DFT results

Calculations on Nb2Sn(0 0 1) (I4/mmm) (18.1 Å film) with HSE06 yield a density of electronic states g(E) within roughly 0.2 eV on either side of the Fermi level of 0.596 states/eV per atom.

With BEEF-vdW, we obtain for Zr5GaSn2(1 0 1) (I4/mcm) (12.2 Å film) a density of electronic states g(E) within roughly 0.2 eV on either side of the Fermi level of 1.032 states/eV per atom.